formula & space group & theory & real part of the relative permittivity at 633 nm & imaginary dielectric function ε$_2$(633 nm) \\
\hline
tetragonal TaMgN$_2$ & I4$_1$/amd, #141 & DFT (r2SCAN) & 1.1 & 1.1 \\
orthorhombic IrRhMnW & Pmmm, #47 & DFT (r2SCAN) & 15 & 44 \\